Task: estimate the r2SCAN+rVV10 result for Cd3Zn2S5 (C2).
Answer: net spin moment 0.00 μB/atom

Q: What does r2SCAN+rVV10 give for Li$_{2}$Na$_{3}$RbSb$_{2}$ (R-3m)?
A: The net spin moment is 0.00 μB/atom.

Task: estimate the DFT-PBE result for Sn$_{2}$Zr$_{2}$C (R-3m).
Answer: net spin moment 0.00 μB/atom

Q: What does DFT-r2SCAN give for AgMg2InTe4 (I-42m)?
A: The net spin moment is 0.00 μB/atom.

Task: estimate the r2SCAN+rVV10 result for AlGaSr$_{3}$As$_{4}$ (C2).
Answer: net spin moment 0.00 μB/atom

Task: estimate the DFT-r2SCAN result for Mg$_{2}$PoTe (P3m1).
Answer: net spin moment 0.00 μB/atom

Task: estimate the HSE06+D3 result for CaPb(BO3)2 (R-3).
Answer: net spin moment 0.00 μB/atom

Task: estimate the DFT-r2SCAN result for WNa$_{4}$O$_{5}$ (C2/c).
Answer: net spin moment 0.00 μB/atom

Task: estimate the r2SCAN+rVV10 result for Ta$_{2}$SbSe$_{2}$ (R3m).
Answer: net spin moment 0.00 μB/atom

Task: estimate the DFT-r2SCAN result for Cu$_{4}$Y$_{3}$Si$_{4}$ (Immm).
Answer: net spin moment 0.00 μB/atom

Task: estimate the DFT-r2SCAN result for D019 YMg3 (P63/mmc).
Answer: net spin moment 0.00 μB/atom

Q: What does DFT-r2SCAN give for ZnGeP$_{2}$S$_{6}$ (P-31c)?
A: The net spin moment is 0.00 μB/atom.